DFT results

CoSi2 in Fm-3m, added Ir atom, having taken the site of one Co, which it pushed off by r2SCAN (remark: not checked against measurements) → formation energy above that of the most favorable Ir site, at the Co-rich extreme where the formation energy of a native defect falls to zero 0.08 eV, formation energy above that of the most favorable Ir site, at the Si-rich extreme where the formation energy of a native defect falls to zero 1.02 eV, formation energy relative to the most stable Ir site, at the midpoint of the chemical potential range 0.55 eV